First-principles data

triclinic Pd1 Pt1 Ta8 (P-1) / SOGGA / computed band-gap energy: 0.00 eV